Calculated properties

Calculations on cyclic CCCH₂CH₂CH(O)CH adsorbed on the Ru(0001) surface with rev-vdW-DF2 yield a d(O_ads–Ru_surf), shortest of 2.10 angstrom, a d(C_ads–Ru_surf), shortest of 1.99 angstrom, a r(O–C) within the adsorbate of 1.46 angstrom and a longest intra-adsorbate C-C bond length of 1.57 angstrom.